With r2SCAN+rVV10, we obtain for MoLa$_{3}$S$_{6}$ (Pmc2$_{1}$) a maximum atomic magnetic moment μ$_{max}$ of 1.34 μB and a spontaneous magnetization of 0.00 T.
With r2SCAN+U, we obtain for VTeF2 (I41/amd) an average volume per atom of 21.2 Å3/atom.
With r2SCAN+rVV10, we obtain for Sc$_{2}$Si$_{2}$N$_{4}$Se (P$\bar{3}$) a density of 3.84 g/cm3, an E$_{hull}$ (compound itself excluded from the hull) of 134 meV atom⁻¹ and a cohesive energy of 6.04 eV/atom.
With r2SCAN+DMFT at 600 K with a fixed double counting, we obtain for Pt$_{3}$Co$_{2}$Fe$_{11}$ (Pm$\bar{3}$m) (double counting: fixed, bands: r2scan, kelvin: 600) a magnetic-ion contribution to the states at the poorer edge of the DMFT gap (0 if there is no gap or a wide band sets it) of 0.00 % and a mean long-time local moment on iron in dynamical mean-field theory of 2.30 μB.
With PBEsol+DMFT at 600 K with a fixed double counting, we obtain for SnFe$_{5}$ (P$\bar{3}$m1) (double counting: fixed, bands: pbesol, kelvin: 600) a magnetic-ion contribution to the states at the poorer edge of the DMFT gap (0 if there is no gap or a wide band sets it) of 0.00 % and a mean long-time local moment on iron in dynamical mean-field theory of 1.85 μB.
Calculations on Ni$_{2}$CoV$_{3}$Si$_{3}$(121) surface (Pnma) with DFT-r2SCAN yield an E$_{surf}$ of 2.41 J m⁻².
Calculations on MoIr$_{2}$O$_{7}$ (P2$_{1}$/c) with r2SCAN+rVV10 yield a density of 8.89 g/cm3, an E$_{hull}$ (compound itself excluded from the hull) of 28 meV atom⁻¹, a cohesive energy of 5.51 eV/atom and a N(E$_{F}$) of 0.32 per eV per atom.
Calculations on MgSiB$_{2}$O$_{6}$ (R$\bar{3}$) with DFT-r2SCAN yield a magnetic moment per atom of 0.00 μ_B/atom.
With DFT-r2SCAN, we obtain for La3ZrN4 (P-1) a heat of formation of -1.61 eV/atom.
With r2SCAN+rVV10, we obtain for InBiO$_{2}$(10$\bar{1}$1) surface (P6$_{3}$/mmc) a work function of 4.54 eV.
Calculations on Al$_{2}$InAs$_{3}$ (Imm2) (light: lamp, lifetime: 1, gap: HSE06, bands: semilocal) with AMSET (on r2SCAN's bands) yield an electron mobility μ$_{n}$ in the solar cell of 1326.5 cm² V⁻¹ s⁻¹ and a hole mobility (μ$_{h}$) of the cell's absorber of 172.5 cm² V⁻¹ s⁻¹.
Calculations on LiSiBO$_{4}$(010) surface (Pc) with DFT-r2SCAN yield an E$_{surf}$ of 0.97 J m⁻².
Calculations on VCrMnS$_{3}$ (P6$_{3}$22) with r2SCAN+rVV10 yield a heat of formation of -1.09 eV/atom.
Calculations on PtSi$_{2}$O$_{6}$ (P$\bar{3}$) with DFT-r2SCAN yield a density of 4.44 g/cm3, an E$_{hull}$ (compound itself excluded from the hull) of 46 meV atom⁻¹ and a cohesive energy of 5.74 eV/atom.
Calculations on Co$_{2}$Si$_{3}$O$_{8}$ (I2$_{1}$2$_{1}$2$_{1}$) with DFT-r2SCAN yield a bulk elastic modulus of 63 GPa.
With DFT-HSE06, we obtain for CdAs2 (I4122) a calculated direct band gap of 1.50 eV, a calculated E$_{g}$^SOC of 0.92 eV, a density of 5.69 g/cm3 and an E$_{hull}$ (compound itself excluded from the hull) of 6 meV atom⁻¹. When it is measured, the band gap is 1.0 eV (tetragonal) and the density is 5.88 g/cm³ (tetragonal).
Calculations on Ti2FeCoSi (P4/nmm) with DFT-r2SCAN yield an average volume per atom of 12.6 Å3/atom.
With DFT-r2SCAN, we obtain for LaSr$_{2}$Si (C2/c) an average volume per atom of 39.9 Å3/atom.
Calculations on Sc$_{4}$O (Cmce) with DFT-r2SCAN yield a density of 3.36 g/cm3, an E$_{hull}$ (compound itself excluded from the hull) of 20 meV atom⁻¹, a cohesive energy of 5.06 eV/atom and a N(E$_{F}$) of 0.79 per eV per atom.
Calculations on FeSb3O6 (Pc) with r2SCAN+U+rVV10 yield a density of 5.82 g/cm3 and an E$_{hull}$ (compound itself excluded from the hull) of 26 meV atom⁻¹.
With DFT-r2SCAN, we obtain for Ru$_{2}$SrO$_{4}$ (I4$_{1}$md) a magnetic moment per atom of 0.00 μ_B/atom.
Calculations on Fe$_{2}$SrSi$_{2}$(001) surface (I4/mmm) (treated as non-magnetic) with DFT-PBEsol yield a work function of 1.44 eV.
Calculations on Sr2In3N2 (P2/m) with DFT-r2SCAN yield an average volume per atom of 21.1 Å3/atom.
Calculations on Fe$_{14}$B$_{3}$F$_{51}$ (R3) with r2SCAN+U yield a maximum atomic magnetic moment μ$_{max}$ of 4.08 μB, a spontaneous magnetization of 0.13 T and a magnetic energy difference ΔE = E$_{other}$ − E$_{FM}$ (lowest-energy other order) of -127 meV per magnetic atom.